Simulation summary

When orthorhombic LaScC (Pmmn) is calculated with r2SCAN+rVV10, the spectral reflectance R(λ) at 450 nm is 40 %, the spectral reflectance R(λ) at 550 nm is 42 %, the spectral reflectance R(λ) at 633 nm is 40 % and the spectral reflectance R(λ) at 650 nm is 40 %.
We ran r2SCAN on monoclinic Sr3Ga2Ge4 (C2/m) and found that its spectral reflectance R(λ) at 450 nm is 43 %, its spectral reflectance R(λ) at 550 nm is 40 %, its spectral reflectance R(λ) at 633 nm is 37 % and its spectral reflectance R(λ) at 650 nm is 36 %.
When cubic NbMn (Pm-3m) is calculated with r2SCAN, the spectral reflectance R(λ) at 450 nm is 62 %, the spectral reflectance R(λ) at 550 nm is 64 %, the spectral reflectance R(λ) at 633 nm is 64 % and the spectral reflectance R(λ) at 650 nm is 63 %.
When Ir2FeAl (Fm-3m) is calculated with r2SCAN, the spectral reflectance R(λ) at 450 nm is 55 %, the spectral reflectance R(λ) at 550 nm is 53 %, the spectral reflectance R(λ) at 633 nm is 51 % and the spectral reflectance R(λ) at 650 nm is 50 %.
We ran r2SCAN on tetragonal Co2RhSi2 (P4/mbm) and found that its spectral reflectance R(λ) at 450 nm is 38 %, its spectral reflectance R(λ) at 550 nm is 40 %, its spectral reflectance R(λ) at 633 nm is 41 % and its spectral reflectance R(λ) at 650 nm is 42 %.
We ran r2SCAN on orthorhombic LaAu4Ga (Cmcm) and found that its spectral reflectance R(λ) at 450 nm is 50 %, its spectral reflectance R(λ) at 550 nm is 62 %, its spectral reflectance R(λ) at 633 nm is 68 % and its spectral reflectance R(λ) at 650 nm is 68 %.
When rhombohedral Ca3Rh8In (R3m) is calculated with r2SCAN, the spectral reflectance R(λ) at 450 nm is 64 %, the spectral reflectance R(λ) at 550 nm is 66 %, the spectral reflectance R(λ) at 633 nm is 69 % and the spectral reflectance R(λ) at 650 nm is 69 %.
We ran r2SCAN on tetragonal Ti6FeRh (I4/mmm) and found that its spectral reflectance R(λ) at 450 nm is 52 %, its spectral reflectance R(λ) at 550 nm is 56 %, its spectral reflectance R(λ) at 633 nm is 58 % and its spectral reflectance R(λ) at 650 nm is 57 %.
When tetragonal MoNi2Pd (P4/mmm) is calculated with r2SCAN, the spectral reflectance R(λ) at 450 nm is 65 %, the spectral reflectance R(λ) at 550 nm is 64 %, the spectral reflectance R(λ) at 633 nm is 62 % and the spectral reflectance R(λ) at 650 nm is 63 %.
When monoclinic YZn11Ge (C2/m) is calculated with r2SCAN, the spectral reflectance R(λ) at 450 nm is 71 %, the spectral reflectance R(λ) at 550 nm is 71 %, the spectral reflectance R(λ) at 633 nm is 70 % and the spectral reflectance R(λ) at 650 nm is 69 %.
When monoclinic Y4Pd2Zn5 (P2/m) is calculated with r2SCAN, the spectral reflectance R(λ) at 450 nm is 52 %, the spectral reflectance R(λ) at 550 nm is 59 %, the spectral reflectance R(λ) at 633 nm is 62 % and the spectral reflectance R(λ) at 650 nm is 63 %.
We ran r2SCAN on tetragonal Ca2AuGa4Al3 (P-4m2) and found that its spectral reflectance R(λ) at 450 nm is 64 %, its spectral reflectance R(λ) at 550 nm is 56 %, its spectral reflectance R(λ) at 633 nm is 55 % and its spectral reflectance R(λ) at 650 nm is 56 %.
We ran r2SCAN+rVV10 on SrPdPtBi2 (P21/m) and found that its spectral reflectance R(λ) at 450 nm is 36 %, its spectral reflectance R(λ) at 550 nm is 44 %, its spectral reflectance R(λ) at 633 nm is 53 % and its spectral reflectance R(λ) at 650 nm is 55 %.
When monoclinic Co2GeSi (P2_1) is calculated with r2SCAN, the spectral reflectance R(λ) at 450 nm is 37 %, the spectral reflectance R(λ) at 550 nm is 47 %, the spectral reflectance R(λ) at 633 nm is 49 % and the spectral reflectance R(λ) at 650 nm is 48 %.
When tetragonal Pd4CuIn3 (P4/mmm) is calculated with r2SCAN, the spectral reflectance R(λ) at 450 nm is 44 %, the spectral reflectance R(λ) at 550 nm is 57 %, the spectral reflectance R(λ) at 633 nm is 69 % and the spectral reflectance R(λ) at 650 nm is 71 %.
We ran r2SCAN on orthorhombic BaZnGa (Imm2) and found that its spectral reflectance R(λ) at 450 nm is 53 %, its spectral reflectance R(λ) at 550 nm is 56 %, its spectral reflectance R(λ) at 633 nm is 55 % and its spectral reflectance R(λ) at 650 nm is 55 %.